First-principles data

- reaction Rh(MeCp)(chd)* → Rh(cyclo[CH2CHCHCHCHCH])(MeCp)* + H* on Rh(111) precovered with 7.6 O per nm², 1.57 nm² cell, chd: 1,3-cyclohexadiene: optB88-vdW//rev-vdW-DF2 (remark: the same calculation in rev-vdW-DF2 missed its lab check on clean surfaces' barriers; the layer has a lower arrangement that the search missed; the layer rearranges into a higher form than its reference, and a lower one may exist; the search may have missed a lower arrangement of the layer; it binds differently on the clean surface) transition-state destabilisation relative to the clean surface, both energies referenced to the gas (positive = less stable) -0.08 eV